ScMnO$_3$ (space group P2$_1$/c) by PBEsol+DMFT (remark: not the ground state) => maximum PM-phase persistent d-shell moment 3.878 μB, max. d-shell μ$_{inst}$ 3.967 μB
La$_2$Rh$_4$CuBi$_3$ (space group P-4m2) by MACE-MPA-0 (machine-learned potential) (remark: doubtful: it relaxed to a cell whose proportions differ from the given one's by over 8%) => ΔH$_f$ -0.49 eV/atom
LiCa$_2$AgP$_2$ (space group P-6m2) by SOGGA11 (remark: doubtful) => relative permittivity ε$_r$ (electronic contribution, averaged over directions) 10.69, directionally averaged long-wavelength refractive index 3.269
Cd$_2$Zn$_4$STe$_2$Se$_3$ (space group Cm), (001) biaxial strain, ε = -2% by DFT-HSE06 => V/N 25.7 A^3/atom
Ca2Mo2NO5 (space group P4/mmm) by DFT-r2SCAN => density of states N(E) averaged over approximately E$_F$ ± 0.2 eV 0.230 states/eV per atom
Ca$_2$IrPtO$_6$ (space group P-3m1), using the Ba$_2$IrPtO$_6$ cell parameters by DFT-PBEsol => largest local magnetic moment (spin contribution) 0.139 μB
TiVO$_4$ (space group I4$_1$md) by MACE-MPA-0 (machine-learned potential) => V/N 10.5 A^3/atom
MgMnRh2 (space group Fm-3m), on the lattice of MgTaRh2 by DFT-HSE06 => calculated band gap E$_g$ 0.00 eV
Hf$_6$MnAsP (space group P-6), FM state by DFT-r2SCAN (remark: doubtful: it includes the strain energy of another functional's geometry) => ΔH$_f$ -0.65 eV/atom
V5Zn2Al (space group I4/mmm) by DFT-HSE06 => density of states N(E) averaged over approximately E$_F$ ± 0.2 eV 0.430 states/eV per atom
IrSnTe$_4$ (space group P2/m) by HSE06+D3(BJ) => Debye temperature from elastic wave velocities 239.0 K
C$_{18}$H$_{14}$O$_2$Se$_2$ (space group P-1), (001) biaxial strain, ε = -1.5% by r2SCAN50 => calculated smallest valence-to-conduction band gap at the same k-point 3.978 eV
Ga$_7$N$_3$As$_4$ (space group R3m) by DFT-PBEsol => ΔH$_f$ -0.11 eV/atom
Ca$_2$AuP (space group Cmcm) by DFT-r2SCAN => V/N 26.6 A^3/atom
Co4Pt3Mn2 (space group C2/m), -3.6% biaxial strain in the (001) plane by DFT-r2SCAN => net magnetization 1.81 μB/atom
methane (space group I-43m) by mBJ => median optical transition energy E$_{med}$ 16.07 eV
TeSeO$_4$ (space group Ima2), (100) biaxial strain, ε = -1.5% by DFT-r2SCAN => hole effective mass (harmonic mean over directions) 1.482 m0, energy relative to the unstrained structure 2.129 meV/atom, avg. in-plane stress (+ = tension) -1.175 GPa
MgHg3Se4 (space group Pc) by TM (remark: doubtful: it includes the strain energy of another functional's geometry) => relative energy E$_{rel}$ (reference: I-42m ordering) -0.686 meV/atom
Al$_8$N$_2$P$_4$SbAs (space group Fmm2), +4.5% [001] uniaxial strain, lateral dimensions fixed by PET-OMat-S (machine-learned potential) => energy relative to the unstrained structure 13.09 meV/atom, uniaxial stress (tension positive) 4.795 GPa
Pd$_4$CoNiIn$_6$ (space group I4/mmm) by DFT-r2SCAN => bulk modulus 124 GPa
Sn$_8$S$_4$SeTe$_3$ (space group C2/m) by GAM => ΔH$_f$ -0.23 eV/atom
ZnN6 (space group C2) by PET-MAD-S 1.6+D3(BJ) (machine-learned potential) (remark: without LO-TO splitting) => top zone-centre optical mode 2214 1/cm
1T-Gd$_2$CCl$_2$ by TASK => CBM effective mass 0.41 m0
Nb$_8$Au (space group I4/mmm), (001) biaxial strain, ε = -2% by PET-OMAD-S (machine-learned potential) => energy relative to the unstrained structure 8.497 meV/atom, avg. in-plane stress (+ = tension) -4.074 GPa